[LDA] ZrSiO4 (F-43m) (remark: doubtful): hole conductivity effective mass (directional harmonic mean) = 1.968 m₀
[RPBE] PdCuSn2 (Pnnm): mean density of states in a window of roughly ±0.2 eV centred on E_F = 0.385 states/eV per atom
[LDA] ordered WS0.25Se1.75 (P3m1), (0001) biaxial strain, ε_∥ = +2.4%, ε_⊥ = 0: electron band mass = 0.46 m₀
[PBE0@PBE] GaAlB2N4 (Cm), +1.5% uniaxial strain along [001]: calculated direct gap E_g,dir = 5.955 eV
[HSE03] macedonite (PTO): calculated bandgap energy = 2.9 eV
[MS2] VSe (P63/mmc), on the lattice of VS: calculated bandgap energy = 0.0 eV
[PBE] KIn2CSb (P4mm), -1.5% biaxial strain in the (001) plane: calculated bandgap energy = 0.0 eV
[PBEsol] KSe (P-62m), on the lattice of KTe (remark: without LO-TO splitting): ω_max(Γ) = 250 cm^-1
[PBE] ordered Sn0.5Ge0.5 (P3m1): formation enthalpy = 0.1 eV atom⁻¹
[PET-OMat-S (machine-learned potential)] CdMnSe2 (Pm): incompressibility = 46 GPa
[PBEsol] SiGeN2O (P21), -1% (100) biaxial strain: elastic strain energy = 1.975 meV/atom, average in-plane stress (tensile positive) = -2.296 GPa
[r2SCAN] GeSnSSe (R3m), under an applied pressure of 8 GPa: mean atomic volume = 21 A^3/atom